Calculated properties

CeHfO4 in C2/c was studied in r2SCAN meta-GGA, where its mean atomic volume equals 12.8 Å^3/atom.

Within r2SCAN meta-GGA, InHf9TaO21 in P-1 is found to have a mean atomic volume of 11.9 Å^3/atom.

Within r2SCAN meta-GGA, Co5Ir2 in C2/m is found to have a bulk modulus K of 226 GPa.

Within r2SCAN+rVV10, a (10-10) slab of RbY2Te3 in P63/mmc is found to have a work function Φ of 3.09 eV.

TlCuMg17Cd5S24 in P1 was studied in r2SCANh, where its mean atomic volume equals 23.1 Å^3/atom.

Ag5V2O8 in P-4 was studied in r2SCAN meta-GGA, where its bulk modulus K equals 48 GPa.

La8Ta6WSiO32 in P1 was studied in r2SCANh, where its theoretical energy band gap equals 4.31 eV.

LiAg24Ca7F48 in Cm was studied in HSE06 hybrid DFT, where its theoretical minimum direct energy gap equals 0.44 eV.

Within DFT (PBEsol), Ir4B3H in I4/mcm is found to have a magnetic moment of 0.00 μB per atom.

Within r2SCAN meta-GGA, La6Ce3N10 in Cm is found to have a mean atomic volume of 17.5 Å^3/atom.

GaSbO4 in P21212 was studied in HSE06 hybrid DFT, where its theoretical energy band gap equals 3.41 eV.

A (121) slab of Cu4Ge in I4/m was studied in RPBE, where its DFT-RPBE adsorption energy E_ads of H equals -0.18 eV, its RPBE Ead(OH) equals 0.32 eV and its E_ads(H) − E_ads(OH) (RPBE) equals -0.49 eV.